hexagonal HfV6Sn6 in P6/mmm, no. 191 by optB88-vdW (remark: doubtful: it includes the strain energy of another functional's geometry) → formation energy 0.02 eV per atom
orthorhombic Cu2HgSiS2Te2 in Fmm2, no. 42 by GGA-PBEsol → formation energy -0.22 eV per atom
monoclinic ordered GaSe0.75S0.25 in C2/m, no. 12, freestanding sheet, 1-layer slab by LDA (remark: doubtful: it includes the strain energy of another functional's geometry) → formation energy -0.58 eV per atom
tetragonal Ag2CuSnSe4 in I-4, no. 82 by HSE (remark: doubtful: it includes the strain energy of another functional's geometry) → formation energy -0.27 eV per atom
Hf3Ru2Ni in P4/mmm by HSE (remark: doubtful: it includes the strain energy of another functional's geometry) → formation energy -0.75 eV per atom
tetragonal Ba2Sr4Bi3O2 in I4/mmm, no. 139 by WC (remark: doubtful: it includes the strain energy of another functional's geometry) → formation energy -1.60 eV per atom
monoclinic ordered NbMo0.5W0.5Se4 in Pm, no. 6 by MS2 (remark: doubtful: it includes the strain energy of another functional's geometry) → formation energy -0.73 eV per atom
tetragonal Mo2Pd3 in I4/mmm, no. 139 by vdW-DF3-opt2 (remark: doubtful: it includes the strain energy of another functional's geometry) → formation energy -0.07 eV per atom
orthorhombic Ca2Bi2O7 in Imma, no. 74 by HSE → formation energy -1.71 eV per atom
monoclinic V6C5 in C2/m, no. 12 by vdW-DF2 (remark: doubtful: it includes the strain energy of another functional's geometry) → formation energy -0.53 eV per atom
K2PtCl6-type K2TiCl6 by LDA (remark: doubtful: it includes the strain energy of another functional's geometry) → formation energy -1.98 eV per atom [experiment: formation enthalpy = -1747 kJ/mol]
monoclinic AgNCO in P2_1/m, no. 11 by r2SCAN+D4 (remark: doubtful: it includes the strain energy of another functional's geometry) → formation energy -0.32 eV per atom [experiment: formation enthalpy = -21.2 kcal/mol (cyanate, single crystal)]
tetragonal Ag9Cu in P4/m, no. 83 by r2SCAN+SOC (remark: doubtful: it includes the strain energy of another functional's geometry) → formation energy 0.04 eV per atom
Y3Au3Ag3InGa2 in Imm2 by r²SCAN → formation energy -0.55 eV per atom
tetragonal Ca4ZnO5 in I4, no. 79 by LDA (remark: doubtful: it includes the strain energy of another functional's geometry) → formation energy -2.99 eV per atom
tetragonal MnGaSi in I4/mmm, no. 139 by HSE (remark: doubtful: it includes the strain energy of another functional's geometry) → formation energy 0.28 eV per atom
rhombohedral ordered Cd0.8Zn0.2S0.2Se0.8 in R3m, no. 160 by r²SCAN → formation energy -0.77 eV per atom
tetragonal ordered In0.2Ga0.4Al0.4N in I4mm, no. 107 by LDA (remark: doubtful: it includes the strain energy of another functional's geometry) → formation energy -0.68 eV per atom
SrAuP in I-4m2 by GGA-PBEsol → formation energy -0.87 eV per atom
Ga4Al4Te3SeS4 in P3m1 by rev-vdW-DF2 → formation energy -0.64 eV per atom
cubic KAg3ZrSe4 in P-43m, no. 215 by HSE → formation energy -0.90 eV per atom
orthorhombic WPt2Ge3 in Pmc2_1, no. 26 by r²SCAN → formation energy -0.27 eV per atom
hexagonal Sc2HfZn6 in P6/mmm, no. 191 by r²SCAN → formation energy -0.36 eV per atom
tetragonal MoO3 in P4/nmm, no. 129 by GGA-PBEsol → formation energy -2.01 eV per atom [experiment: MoO3 (molybdite, Pnma): formation enthalpy = -1.931 eV/atom (298 K)]